Co_6 cluster on the clean distorted cubic TaN(100) surface, unreacted with the surface by r²SCAN+rVV10 (remark: this method missed its lab check; the slab's magnetism may be an artefact; a soft, vacancy-free slab, unlike the real crystal; the flat form isn't level) => energy of the heaped or upright form less the flat-lying form -0.06 eV
a 4-atom Pd cluster on Cu(111), unreacted with the surface by DFT-PBEsol (remark: the same calculation in r2SCAN+rVV10 missed its lab check; a larger cell may hold a lower, longer shape) => energy of the heaped or upright form less the flat-lying form 1.40 eV
Co(0001)-supported Pt5 cluster, unreacted with the surface by r²SCAN+rVV10 (remark: this method missed its lab check; a larger cell may hold a lower, longer shape) => energy of the heaped or upright form less the flat-lying form 1.45 eV
2-atom Ru cluster on the bare MgO(100) surface, unreacted with the surface by DFT-PBEsol (remark: the same calculation in r2SCAN+rVV10 missed its lab check) => energy of the heaped or upright form less the flat-lying form 0.75 eV
a 4-atom Cu cluster on bare Si(100), with buckled dimers (p(2×2)), unreacted with the surface by r²SCAN+rVV10 (remark: this method missed its lab check; an atom lies within the surface) => energy of the heaped or upright form less the flat-lying form 0.53 eV
Ru_3 cluster on uncovered β-Si3N4(0001), unreacted with the surface by r²SCAN+rVV10 (remark: this method missed its lab check; an atom lies within the surface; the surface is metastable, as it has a lower form) => energy of the heaped or upright form less the flat-lying form 1.81 eV
Ni_4 cluster on monolayer WS2, unreacted with the surface by r²SCAN+rVV10 (remark: this method missed its lab check) => energy of the heaped or upright form less the flat-lying form 0.29 eV
4-atom Ta cluster on clean W2N(001) in the tetragonal β-Mo2N structure type, unreacted with the surface by RPBE (remark: the same calculation in r2SCAN+rVV10 missed its lab check; rests on an intact structure that is metastable against reacting with the surface; the surface is metastable, as it has a lower form) => energy of the heaped or upright form less the flat-lying form 2.19 eV